HSE06 run on Cd2PbRb2Se4 [C2/m] finished: unit cell dimension a = 16.69 Å, b-axis lattice constant = 4.411 Å, c = 8.266 Å, crystal density = 5.310 g/cc, mean distance to the closest neighbouring atom = 2.886 Å, β (conventional cell) = 109.2 degrees
r2SCAN+D3(BJ) run on ordered In0.875Ga0.125Se0.625S0.375 [P3m1], phosphorus incorporated on the sulfur sublattice (P_S) (site 3 of 3), 1 in 12 finished: unit cell dimension a = 3.940 Å, c = 33.05 Å, doped-site bond distance d_avg, averaged over the 3 nearest neighbours = 2.502 Å, relative change in mean atomic volume = -0.047 %
r2SCAN run on rock-salt YN, arsenic incorporated on the nitrogen sublattice (As_N), 1 in 27 finished: unit cell dimension a = 4.935 Å, doped-site bond distance d_avg, averaged over the 6 nearest neighbours = 2.638 Å, relative change in mean atomic volume = 2.419 %
PBEsol run on Pd3Fe8Mn [Pmmm] finished: unit cell dimension a = 3.986 Å, b-axis lattice constant = 4.010 Å, c = 9.408 Å, crystal density = 9.066 g/cc, mean distance to the closest neighbouring atom = 2.520 Å, average distance between Mn and its 14 nearest neighbours = 2.723 Å
PBEsol run on WPt3Ni, (010) film, about 14 Å thick (on the ordered crystal's own axes) finished: unit cell dimension a = 4.676 Å, b-axis lattice constant = 4.692 Å, mean distance to the closest neighbouring atom = 2.641 Å, distance between the outermost atomic planes = 12.11 Å
r2SCAN run on D019 InTi3 [P63/mmc], tin incorporated on the indium sublattice (Sn_In), 1 in 6 finished: unit cell dimension a = 5.896 Å, c = 4.767 Å, doped-site bond distance d_avg, averaged over the 12 nearest neighbours = 2.936 Å, relative change in mean atomic volume = -0.196 %
r2SCAN run on AlCu2Ti [P4mm] finished: unit cell dimension a = 3.054 Å, c = 17.52 Å
r2SCAN run on SnAg2Au [P4/mmm], cadmium incorporated on the tin sublattice (Cd_Sn), 1 in 8 finished: unit cell dimension a = 4.144 Å, c = 4.368 Å, doped-site bond distance d_avg, averaged over the 12 nearest neighbours = 2.963 Å, relative change in mean atomic volume = -0.741 %